cubic perovskite FeSrO3 (space group Pm-3m) by HSE (remark: doubtful) → density of states within about 0.4 eV of the Fermi energy 0.073 states/eV per atom, spin polarization ratio near the Fermi energy 99.33 %
Hg8TaZr7 (space group I4/mmm), dopant pair: middle by HSE → density of states within about 0.4 eV of the Fermi energy 0.710 states/eV per atom
Pd4Pt2La2B (space group I4/mmm), Ni_Pt defect, site fraction 1/8 by r²SCAN → density of states within about 0.4 eV of the Fermi energy 0.336 states/eV per atom
Ru2B3 (space group P63/mmc), Y_Ru defect, 6.25% Y-doped by vdW-DF2 → density of states within about 0.4 eV of the Fermi energy 0.285 states/eV per atom
VTi2WO8 (space group Cmmm) by r²SCAN (remark: not the ground state) → density of states within about 0.4 eV of the Fermi energy 0.333 states/eV per atom, spin polarization ratio near the Fermi energy 58.25 %, largest local magnetic moment (spin contribution) 1.823 μB
C15 Cr2Ta, Mo_Ta defect, 12.5% Mo-doped by optB86b-vdW → density of states within about 0.4 eV of the Fermi energy 1.137 states/eV per atom
ReB2-type WB2 (space group P63/mmc), S substituting for B, 1 in 16 by r²SCAN → density of states within about 0.4 eV of the Fermi energy 0.230 states/eV per atom
Pd2Te3 (space group P-3m1) by r²SCAN+rVV10 → density of states within about 0.4 eV of the Fermi energy 0.495 states/eV per atom